Simulation summary

We ran DFT (r2SCAN) on wurtzite CuI and found that its minimum optical phonon frequency ω_min at the Γ point (imaginary modes negative) is 36.58 cm-1. We ran PET-OMAD-S (machine-learned potential) on H2SnMoO6 (No. 148) and found that its minimum optical phonon frequency ω_min at the Γ point (imaginary modes negative) is -1391 cm-1. When AgAu3 (Pm-3m) (on the lattice of CuAu3) is calculated with WC, the minimum optical phonon frequency ω_min at the Γ point (imaginary modes negative) is 117.3 cm-1. When ZnCa2As2 (No. 139) is calculated with DFT (PBEsol), the minimum optical phonon frequency ω_min at the Γ point (imaginary modes negative) is 38.24 cm-1. We ran modified Tersoff (force field) on hexagonal diamond Si (+1% [1-100] uniaxial strain) and found that its minimum optical phonon frequency ω_min at the Γ point (imaginary modes negative) is 188.9 cm-1. When TiSrO2Se (No. 25) (at 5 gigapascals) is calculated with PET-OMat-S (machine-learned potential), the minimum optical phonon frequency ω_min at the Γ point (imaginary modes negative) is -115.3 cm-1. When SrPbGe2O6 (No. 123) is calculated with DFT (r2SCAN), the minimum optical phonon frequency ω_min at the Γ point (imaginary modes negative) is 59.78 cm-1. When CdHgNi4O8 (F-43m) is calculated with CHGNet 0.3.0 (machine-learned potential), the minimum optical phonon frequency ω_min at the Γ point (imaginary modes negative) is 65.90 cm-1. We ran DFT (PBE) on alpha-quartz SiO2 (P3221) (-1.5% biaxial strain in the (0001) plane) and found that its minimum optical phonon frequency ω_min at the Γ point (imaginary modes negative) is 122.2 cm-1, its orientationally averaged electronic relative permittivity εr,∞ is 2.454, its directionally averaged long-wavelength refractive index is 1.567 and its refractive index difference ne − no is 0.016. Experimentally, unstrained SiO2 (quartz, P3121) has a refractive index of 1.55 (rounded) and a size of the birefringence of 0.009 (amethyst quartz). Experimentally, unstrained SiO2 (α-quartz, P3121) has an electronic permittivity of 2.4. We ran DFT (r2SCAN) on CuAl2 (No. 164) (+1% equibiaxial strain in (0001)) and found that its minimum optical phonon frequency ω_min at the Γ point (imaginary modes negative) is 161.9 cm-1. We ran MACE-MPA-0 (machine-learned potential) on Sc2In2GaN5 (R3m) and found that its minimum optical phonon frequency ω_min at the Γ point (imaginary modes negative) is 71.38 cm-1. We ran DFT (PBEsol) on Hg2CdSTe2 (No. 156) and found that its minimum optical phonon frequency ω_min at the Γ point (imaginary modes negative) is 17.97 cm-1. When VInO4 (No. 88) (fixed LuVO4 cell) is calculated with DFT (PBEsol), the minimum optical phonon frequency ω_min at the Γ point (imaginary modes negative) is 121.6 cm-1, the orientationally averaged electronic relative permittivity εr,∞ is 5.987 and the directionally averaged long-wavelength refractive index is 2.447. We ran MACE-MPA-0 (machine-learned potential) on Ga2In2SiO8 (No. 12) and found that its minimum optical phonon frequency ω_min at the Γ point (imaginary modes negative) is -141.7 cm-1. When TaNb3Mo2C3 (P3m1) is calculated with PET-OMat-S (machine-learned potential), the minimum optical phonon frequency ω_min at the Γ point (imaginary modes negative) is 50.74 cm-1. When Sb3AlPAs3 (Pm) is calculated with PET-OMAD-S (machine-learned potential), the minimum optical phonon frequency ω_min at the Γ point (imaginary modes negative) is 47.93 cm-1. We ran PET-OMAD-S (machine-learned potential) on AlYN2 (No. 156) (fixed InAlN2 cell) and found that its minimum optical phonon frequency ω_min at the Γ point (imaginary modes negative) is 132.7 cm-1. We ran rev-vdW-DF2 on PdK2Cl4 (No. 123) ((001)-plane biaxial strain: +1.5%, cell clamped out of plane) and found that its minimum optical phonon frequency ω_min at the Γ point (imaginary modes negative) is 78.92 cm-1. We ran rev-vdW-DF2 on HfSSe (No. 156) (-3.6% equibiaxial strain in (0001)) and found that its minimum optical phonon frequency ω_min at the Γ point (imaginary modes negative) is 103.0 cm-1. We ran PET-OMat-S (machine-learned potential) on Al4NiCo3 (No. 146) and found that its minimum optical phonon frequency ω_min at the Γ point (imaginary modes negative) is 132.3 cm-1. We ran bond-order (force field) on wurtzite CdSe (No. 186) ((0001)-plane biaxial strain: +1.6%, cell clamped out of plane) and found that its minimum optical phonon frequency ω_min at the Γ point (imaginary modes negative) is 57.33 cm-1. We ran PET-OMat-S (machine-learned potential) on SnZnCd3Pt3 (No. 25) and found that its minimum optical phonon frequency ω_min at the Γ point (imaginary modes negative) is 24.22 cm-1. When AlGaSb2 (No. 12) is calculated with DFT (r2SCAN), the minimum optical phonon frequency ω_min at the Γ point (imaginary modes negative) is 36.18 cm-1. We ran DFT (PBE) on SiGeO4 (No. 65) and found that its minimum optical phonon frequency ω_min at the Γ point (imaginary modes negative) is 184.9 cm-1. We ran DFT (PBE) on TiSiO4 (No. 65) (remark: doubtful) and found that its minimum optical phonon frequency ω_min at the Γ point (imaginary modes negative) is 25.68 cm-1, its orientationally averaged electronic relative permittivity εr,∞ is 5.748 and its directionally averaged long-wavelength refractive index is 2.398. We ran PET-OMat-S (machine-learned potential) on ZrSiC2 (No. 160) ((0001)-plane biaxial strain: +4.5%, cell clamped out of plane) and found that its minimum optical phonon frequency ω_min at the Γ point (imaginary modes negative) is 153.8 cm-1. When α-AlLiO2 is calculated with DFT (PBEsol), the minimum optical phonon frequency ω_min at the Γ point (imaginary modes negative) is 255.8 cm-1 and the orientationally averaged electronic relative permittivity εr,∞ is 3.113. We ran SevenNet-l3i5+D3(BJ) (machine-learned potential) on bulk Janus 3R-MoSSe (+2% [11-20] uniaxial strain) and found that its minimum optical phonon frequency ω_min at the Γ point (imaginary modes negative) is 170.7 cm-1. When ZrO2 (P42/nmc) (+3.6% biaxial strain in the (001) plane) is calculated with rigid-ion Morse (force field) (remark: doubtful), the minimum optical phonon frequency ω_min at the Γ point (imaginary modes negative) is 350.6 cm-1. We ran MACE-MPA-0 (machine-learned potential) on MoWO6 (No. 99) and found that its minimum optical phonon frequency ω_min at the Γ point (imaginary modes negative) is -108.9 cm-1. When ZrHfCN (No. 123) is calculated with PET-OMat-S (machine-learned potential), the minimum optical phonon frequency ω_min at the Γ point (imaginary modes negative) is 181.6 cm-1. When AlSc2InN4 (No. 115) (+1.5% equibiaxial strain in (001)) is calculated with DFT (PBEsol), the minimum optical phonon frequency ω_min at the Γ point (imaginary modes negative) is 108.3 cm-1, the orientationally averaged electronic relative permittivity εr,∞ is 6.562 and the directionally averaged long-wavelength refractive index is 2.562.